{"formula": "CuPN2", "sg": "I-42d", "case": "(110) surface, 9.3 Å film", "xc": "LDA", "surface energy γ [J/m²]": 2.0}
{"formula": "GeMoSi", "sg": "No. 107", "case": "(100) surface, thickness t = 4.9 Å", "xc": "GGA-PBE", "surface energy γ [J/m²]": 2.1}